DFT results

Crystal; Space group; Theory; Result
Ni2O6Te; P312; r²SCAN; "maximum on-site magnetic moment 1.64 μB; μ_0M_s 0.00 T; FM stabilisation energy against the most favourable competing order -10 meV per magnetic atom"
AgC4CaLi; Cm; r²SCAN; calculated band-gap energy 2.3 eV
Au3RbTl5; P6/mmm; r²SCAN; average volume per atom 29 A^3/atom
Na2S2Zn; Ibam; r2SCANh; net magnetization 0.0 μB/atom